Computed values

the reaction Ru(CH2CHCH2)* + O* → Ru* + CH2CHCH2O* on Ru(0001) | r2SCAN+rVV10//rev-vdW-DF2 (remark: this method puts whole depositions too far uphill) | energy of reaction with all species adsorbed separately: 0.94 eV
Mo(110) with a terrace Cl density of 0.9 per nm², etch step *MoCl2 + *Cl → MoCl3(g) (the Mo is an adatom, and takes Cl from the terrace), cell area 1.12 nm² | rev-vdW-DF2//r2SCAN+rVV10 (remark: not checked against measurements; other bonds change too) | energy change of the surface reaction up to the adsorbed products, without desorption: 0.62 eV